r2SCAN+D3(BJ) predicts that a (010)-oriented surface of Ba2CaO6U in P2_1/c (film thickness 9.1 Å) has an electron affinity (EA) of 3.32 eV. r2SCAN+rVV10 predicts that the (10-10) surface of PbSe in P63/mmc (7.3 Å film) has a γ_surf of 0.40 J/m². DFT (r2SCAN) gives the (001) surface of TaIrSi in Pnma (10.9 Å film) an average nearest-neighbor distance ⟨d_NN⟩ of 2.472 Å, a geometric slab thickness excluding atomic radii of 9.395 Å and a minimum atomic pair distance r_min of 2.366 Å. DFT (r2SCAN) predicts that the (0001) surface of SrCa8Bi6 in R-3 (14.5 Å film) has a calculated E_g of 1.35 eV. vdW-DF2 predicts that a (010)-oriented surface of CuO3V in Cm (film thickness 11.0 Å) (remark: doubtful: the gap is so narrow that the bands may be crossed or inverted) has a calculated E_g (direct) of 0.082 eV. hybrid DFT (HSE06) gives As substituting for Ge (next to 2 Ge and 8 Ti) in Ti4TaGe3 in C2/c (1 in 12) a substitution energy of -0.48 eV. DFT-PBEsol gives a neutral Ge-site vacancy in C3Ge2N3Zr8 in P-3m1 (pure-element reservoirs, 48-atom supercell) a ΔE_f of 2.48 eV. DFT (r2SCAN) gives a neutral Al-on-Co antisite defect in AlCo2Ge in P4/mmm (periodic cell with 32 atoms) a mean outward relaxation of the nearest neighbours around the defect of 0.039 Å and a maximum atomic displacement in the host lattice of 0.102 Å. HISS gives NiSiTi in P-62m an electronic density of states near the Fermi level (within about 0.2 eV) of 0.365 states/eV per atom. DFT (r2SCAN) gives a neutral vanadium-site vacancy (14-fold site) in Ti4V9 in R-3m (periodic cell with 52 atoms) a maximum atomic displacement in the host lattice of 0.668 Å. PET-OMAD-S (machine-learned potential) predicts that a (101)-oriented surface of Ni2Se2Tl in I4/mmm (film thickness 7.3 Å) has a γ_surf of 0.42 J/m². DFT (r2SCAN) gives substitutional Sn on the Ge site in As4CdGeIn2 in I-42m (on 1 of 4 sublattice sites) an a-axis lattice constant of 6.076 Å, a c-axis lattice parameter of 11.82 Å, a ⟨d_NN⟩ (dopant site, 4-fold coordination) of 2.603 Å and a relative change in volume per atom of 1.457 %. hybrid DFT (HSE06) gives AlNiSc2 in Pmm2 an electronic density of states near the Fermi level (within about 0.4 eV) of 0.390 states/eV per atom. DFT-PBEsol gives O8VW3 in Immm an electronic density of states near the Fermi level (within about 0.4 eV) of 0.391 states/eV per atom, a spin polarisation in the vicinity of the Fermi level of 2.15 %, a largest local magnetic moment (spin contribution) of 0.852 μB and a VO2–WO2 mixing energy (P42/mnm endmembers as reference) of -28.04 meV atom⁻¹. hybrid DFT (HSE06) predicts that the (100) surface of In2BP3 in I-4m2 (3.7 Å film) has a calculated E_g (direct) of 1.316 eV. DFT-PBEsol predicts that Sn substituting for Bi (site 2 of 2) in CaBi2ZrO6 in R3 (1 in 8) has a total spin moment m_s of the cell of 1 μB and a largest local magnetic moment (spin contribution) of 0.192 μB. HSE12s+SOC predicts that a (100)-oriented surface of H2PdZr2 in I4/mmm (film thickness 9.5 Å) has an electron work function of 3.70 eV. TM gives In3Te4 in R-3m an electronic density of states near the Fermi level (within about 0.4 eV) of 0.241 states/eV per atom. r2SCAN+rVV10 gives substitutional Zn on the Ag site (site 2 of 2) in Ag3NbSe2Te2 in Cmm2 (on 1 of 12 sublattice sites) a total spin moment m_s of the cell of 1 μB and a largest local magnetic moment (spin contribution) of 0.363 μB. DFT (r2SCAN) predicts that Zn substituting for Pt (next to 4 Co and 8 Pt) in CoPt3 in Pmmm (4.17% Zn) has an a-axis lattice constant of 2.720 Å, a unit cell dimension b of 3.856 Å, a c-axis lattice parameter of 5.492 Å, a ⟨d_NN⟩ (dopant site, 12-fold coordination) of 2.722 Å and a relative change in volume per atom of -0.281 %. DFT (r2SCAN) gives the (110) surface of Y5Ru4Ni in P4/mmm (4.8 Å film) an electron work function of 2.98 eV. BEEF-vdW gives a (11-20)-oriented surface of Ag3CoCu2 in P3m1 (film thickness 5.4 Å) an electron work function of 4.43 eV. DFT (LDA) gives a neutral Sb vacancy (next to 2 Ga and 2 In) in In4Ga2As3Sb3 in Pm (24-atom cell) an electronic density of states near the Fermi level (within about 0.4 eV) of 0.206 states/eV per atom. DFT (r2SCAN) predicts that the (001) surface of VOF in P41212 (12.1 Å film) has an ionisation energy of 3.90 eV.